| crystal | symmetry | functional | result |
|---|---|---|---|
| Pd$_6$Au$_2$Si | Amm2 | r2SCAN | colour CIELAB (L*) 81; colour CIELAB (a*) 2; colour CIELAB (b*) 3; colour CIELAB (C*) 3 |
| BaZrV$_2$O$_8$ | P-3m1 | r2SCAN | bulk modulus 70 GPa |
| La$_5$Au$_4$In | P4/mmm | r2SCAN | states at the Fermi level 0.72 per eV per atom |
| Fr4Mg3H10 | Cmce | r2SCAN | mean Bader basin volume (Fr) 41.5 Å³; mean Bader basin volume (Mg) 6.1 Å³; mean Bader basin volume (H) 14.5 Å³ |
| TlAlSiO$_4$ | Pnma | r2SCAN | energy of formation -2.71 eV per atom |
| LiScPd$_2$ | P4/mmm | r2SCAN | width of hyperbolic range 0.00 eV; mean interband ε2 from 800 to 2500 nm 33 |
| Ti$_3$CrCo$_2$ | P4/mmm | r2SCAN | states at the Fermi level per eV per atom of its element (Ti 3d) 0.63; states at the Fermi level per eV per atom of its element (Cr 3d) 0.55; states at the Fermi level per eV per atom of its element (Co 3d) 0.22 |
| C$_{30}$H$_2$F$_{20}$O$_4$Pt | P-1 | r2SCAN+rVV10 | field gradient Vzz (H) 2.91 ×10²¹ V/m²; field gradient's asymmetry (H) 0.15; quadrupole coupling size (H) 0.201 MHz; highest NQR line (H) 0.158 MHz |
| NiAu$_2$Zn$_4$ | I4/mmm | r2SCAN | states at the Fermi level 0.36 per eV per atom |
| SrAu$_4$Al$_8$Si | I4/mmm | r2SCAN | colour CIELAB (L*) 66; colour CIELAB (a*) 5; colour CIELAB (b*) -8; colour CIELAB (C*) 9 |
| K$_3$LuF$_6$ | C2/m | r2SCAN | nearest neighbours (Lu–F) 2.13 Å; nearest neighbours (K–F) 2.57 Å |
| HfZrMoNi | F-43m | r2SCAN | theoretical band gap 0.00 eV |